DFT results

Calculations on V_O + 2 H near the a-Al2O3/a-InGaZnO4 interface (6.4 Å deep in a-InGaZnO4, measured from interface 1) with r²SCAN (remark: one site in one model; the defect moves or rebonds away from this site; a lower structure may be missing; the passivant doesn't stay bonded at the defect; its depth differs with its charge; includes a wider rearrangement of the stack; not checked against measurements) yield a binding energy (positive if bound) relative to 2 separate atoms of interstitial H 4.7 Å into the amorphous InGaZnO4 (Fermi level at the VBM of amorphous InGaZnO4) of -1.65 eV, a binding energy (positive if bound) relative to 2 separate atoms of interstitial H 4.7 Å into the amorphous InGaZnO4 (Fermi level at mid-gap of amorphous InGaZnO4) of -1.65 eV and a binding energy (positive if bound) relative to 2 separate atoms of interstitial H 4.7 Å into the amorphous InGaZnO4 (Fermi level at the CBM of amorphous InGaZnO4) of -1.65 eV.